compound  space group  experiment  functional  calculated band gap [eV]
CaGa<sub>2</sub>P<sub>2</sub>  No. 10  -  DFT-HSE06  1.3
NaS2  I-42d  -  DD-r2SCANH  3.8
KLiLu<sub>2</sub>O<sub>4</sub>  No. 160  -  DFT-HSE06  4.9
PbSnS<sub>2</sub>  No. 160  PbSnS2 (Pnma): optical gap = 1.05 eV  DFT-r2SCAN  0.3
sodium trisulfide  No. 63  -  r2SCAN+rVV10  1.0
K<sub>2</sub>Zn<sub>3</sub>Sn<sub>2</sub>Sb<sub>6</sub>  No. 217  -  DFT-HSE06  0.9
ZnAlNOF<sub>6</sub>  No. 46  -  HSE06+D3  3.9
In<sub>3</sub>S<sub>2</sub>  No. 12  -  DFT-HSE06  1.0
GeSi<sub>4</sub>  No. 62  Si0.8Ge0.2 (alloy, amorphous): optical gap = 1.62 eV (film, hydrogenated (a-Si1-xGex:H), glow discharge)  HSE06+D3  1.0
Pa<sub>3</sub>Rh<sub>3</sub>Sb<sub>4</sub>  No. 44  -  DFT-r2SCAN  0.0
GaAl4As5  P3m1  -  DD-r2SCANH with spin-orbit coupling  2.2
CaMgMn<sub>2</sub>O<sub>4</sub>  No. 7  -  DFT-HSE06  2.6